Calculated properties

PET-MAD (a learned potential, unrelaxed) gives Al_Si at film site 8 (coordinated by 6 Ti and 2 Si) of the a-Ti0.50(Si,Ge)0.50/Si0.5Ge0.5 contact (sample 4) a segregation energy from the bulk of 0.032 eV.

CCSD(T) at the basis limit predicts that the insertion BF + H3Si–SiH2Cl → H3Si–BF–SiH2Cl has an insertion barrier of 87.46 kJ/mol, a reaction energy of -138.32 kJ/mol and a singlet-triplet gap of the attacker of 352.78 kJ/mol.

r2SCAN (VASP, relaxed) predicts that As for Ge in plane 2 (site 4, with 2 Ti, 2 Ge and 1 Si as neighbours) at a contact of amorphous Ti0.50(Si,Ge)0.50 on Si0.5Ge0.5, sample 10 has a segregation energy from the bulk of -0.784 eV, a shift of the electron barrier of -0.134 eV and a volume added by the dopant of -0.492 Å³.

r2SCAN (VASP, relaxed) gives the Sn-on-Si substitution with 3 Ti, 2 Ge and 1 Si neighbours at the a-Ti0.62(Si,Ge)0.38-on-Si0.5Ge0.5 contact (layer 1, site 1, sample 3) a segregation energy from the bulk of -0.376 eV, a shift of the electron barrier of -0.0632 eV and a volume added by the dopant of 8.09 Å³.

PET-MAD (a learned potential) gives a Σ9(221) grain boundary in Cu with C in hole 1 and C in hole 3 and C for its roomy atom a segregation energy per defect of -0.813 eV, a boundary energy of -1.16 J/m² and an excess volume of 1.19 Å.

HSE06 (VASP) predicts that O2 on a one-atom-thick Rh overlayer on Ir(111) in the presence of 1/2 ML of O adatoms has a O2 dissociation barrier of 0.46 eV, a O2 dissociative adsorption energy of -2.09 eV and a work function before O2 arrives of 6.62 eV.

PET-MAD (a learned potential) gives a Σ3(112) grain boundary in Mo with O in hole 1 and S in hole 2 and C in hole 3, in a 3-fold cell a segregation energy per defect of -0.804 eV, a boundary energy of -0.471 J/m² and an excess volume of 0.722 Å.

PET-MAD (a learned potential) predicts that a Σ11(113) grain boundary in Rh with substitutional H at the loose site has a segregation energy per defect of -0.173 eV, a boundary energy of 0.196 J/m² and an excess volume of 0.266 Å.

OrbMol (a learned potential, on PBE0 structures) predicts that the insertion SiCl2 + H3Si–OH → H3Si–SiCl2–OH has a binding energy of the complex of 48.20 kJ/mol, an insertion barrier of 21.85 kJ/mol and a reaction energy of -153.59 kJ/mol.

PET-OMATPES (a learned potential) predicts that a Σ11(113) GB in Co with substitutional P at the compressed site has a segregation energy per defect of -0.457 eV, a boundary energy of -0.134 J/m² and an excess volume of 0.962 Å.

PET-MAD (a learned potential) predicts that a (10-15) grain boundary in ruthenium with carbon filling interstices 1 and 3 and oxygen replacing the host atom at the crowded site has a segregation energy per defect of -1.22 eV, a boundary energy of -0.0826 J/m² and an excess volume of 0.699 Å.

PET-MAD (a learned potential) gives O adsorbed on monolayer Na on Pb(111) under +4% strain a O adsorption energy at 1/4 ML of -3.88 eV, a O adsorption energy from 1/4 to 1/2 ML of -2.76 eV, a O adsorption energy from 1/2 to 1 ML of -4.05 eV and a upright O vibration at 1/4 ML of 302 cm⁻¹.

HSE predicts that interfacial Si hopping in Si(110)/SiO2 (model D, entry 7, path Si(0)-Sn-O, Sn in place of Si(+3), Si-Si = 2.23 Å, Si-O-Si = 127 deg) has a formation energy relative to the atom in crystalline Si of 0.969 eV, an energy change in the hop of 1.48 eV and a migration barrier of 2.55 eV.

PET-MAD (a learned potential, unrelaxed) gives Si-site Sb at the junction of amorphous Ti0.50Si0.50 with Si (sample no. 14, layer 1, site no. 2, local environment: 4 Ti, 3 Si) a segregation energy from the bulk of 0.245 eV.

r2SCAN (VASP, relaxed) predicts that the S dopant occupying void site 3, surrounded by 4 Ti, 2 Ge and 1 Si atoms, in the film of amorphous-Ti0.62(Si,Ge)0.38-on-Si0.5Ge0.5 contact sample 3 has a segregation energy from the bulk of -1.81 eV, a shift of the electron barrier of 0.015 eV and a volume added by the dopant of 16.3 Å³.

BEEF-vdW (VASP) predicts that oxygen on Pt_ML/Ru(0001) exposed to 10 L O2 at 450 K has an adsorption energy of the last O atoms of -0.305 eV and a mean O adsorption energy of -0.247 eV.

the mean of r2SCAN and BEEF-vdW predicts that O-covered Ti(0001) under a strain of -3% has a O adsorption energy at 1/4 ML of -6.02 eV, a O adsorption energy from 1/4 to 1/2 ML of -5.54 eV, a O adsorption energy from 1/2 to 1 ML of -4.69 eV, a change in work function at 1/4 ML of -0.18 eV, a upright O vibration at 1/4 ML of 469 cm⁻¹ and an energy of swapping the top two layers under oxygen of 0.00 eV/atom.

PET-MAD (a learned potential) predicts that phosphorus diffusing across Si³⁺–O–Ge bridge 6 (Ge on a Si³⁺ site, ∠Si–O–Si = 137°) in model B of the Si(001)/SiO2 interface has an energy change in the hop of -0.145 eV and a migration barrier of 0.341 eV.

kinetic Monte Carlo on BEEF-vdW (VASP, hop ceiling: 10) predicts that oxygen on Ru(0001), after 30 L of O2 at 400 K has an oxygen coverage of 0.72 ML.

r2SCAN (VASP, relaxed) predicts that a-Ti0.33Si0.67/Si (contact sample 1, dopant: P_Si, plane 4, site 1, NN: 4 Si) has a segregation energy from the bulk of -0.48 eV, a shift of the electron barrier of -0.767 eV and a volume added by the dopant of -1.08 Å³.

r²SCAN gives a Σ3(111) grain boundary in W with O in hole 1 an excess volume of 0.450 Å and a specific resistance of 1.275 fΩ m².

r²SCAN predicts that a Σ5 twist (100) grain boundary in Cu, second form, with its tight atom taken out, in a 3-fold cell has a segregation energy per defect of -0.22 eV, a boundary energy of 1.19 J/m² and an excess volume of 0.500 Å.

r2SCAN (VASP) predicts that O/Ir(1 ML)/Pd/Cu(111) (ε = +4.2%) has a O adsorption energy at 1/4 ML of -2.05 eV, a O adsorption energy from 1/4 to 1/2 ML of -1.32 eV, a change in work function at 1/4 ML of 0.24 eV and a upright O vibration at 1/4 ML of 580 cm⁻¹.

r2SCAN (our DFT code, unrelaxed) predicts that substitutional P on Si site 1 (2 Ge and 2 Si neighbors) in layer 4 of the a-Ti0.50(Si,Ge)0.50/Si0.5Ge0.5 interface (sample 1) has a segregation energy from the bulk of -0.296 eV and a shift of the electron barrier of -0.741 eV.

kinetic Monte Carlo on PET-MAD (a learned potential) predicts that O-covered Pt(111) prepared by dosing 10 L of O2 at 450 K has an oxygen coverage of 0.55 ML.

PET-MAD (a learned potential) predicts that a Σ11(113) copper grain boundary with oxygen segregated to interstices 1 and 2 has a segregation energy per defect of -0.699 eV, a boundary energy of -1.77 J/m² and an excess volume of 1.70 Å.

PET-MAD (a learned potential) gives oxygen diffusion via O–Si⁴⁺–O in amorphous SiO2 (q = -1, model E, around site 41, Si–O–Si bond angles of 123° and 120°) a formation energy relative to the atom in crystalline Si and a host with the same charge of 3.97 eV and an energy change in the hop of 0.0857 eV.

PET-MAD (a learned potential) gives the O–Si(IV)–O migration pathway of lithium at the interface between Si(001) and SiO2 for charge state +1 (structure B strained by -1.5%, around site 15, Si–O–Si bridges of 143° and 135°) a formation energy relative to the atom in crystalline Si and a host with the same charge of -1.64 eV and an energy change in the hop of 0.284 eV.

LDA (CP2K, unrelaxed, basis: double-ζ polarised) predicts that the Mo Σ3(112) GB with interstitial O (site 1) and substitutional S (large-volume site) in a 3× supercell has a specific resistance of 0.9901 fΩ m².

r2SCAN (PySCF) predicts that the insertion C(OH)(CH3) + H3C–SnH3 → H3C–C(OH)(CH3)–SnH3 has an insertion barrier of 24.24 kJ/mol, a reaction energy of -230.81 kJ/mol and a singlet-triplet gap of the attacker of 83.94 kJ/mol.

r2SCAN (VASP, relaxed) gives the Cs diffusion hop along the Al–O–Si⁴⁺ path with Al on one Si⁴⁺ site in a-SiO2 (model A, across 1, ∠Si–O–Si = 119°) a formation energy relative to the atom in crystalline Si of -11.2 eV and an energy change in the hop of -0.174 eV.

PET-MAD (a learned potential) gives O-covered Mo(110) under a strain of +3.6% a O adsorption energy at 1/4 ML of -5.07 eV, a O adsorption energy from 1/4 to 1/2 ML of -4.91 eV, a O adsorption energy from 1/2 to 1 ML of -4.32 eV and a upright O vibration at 1/4 ML of 447 cm⁻¹.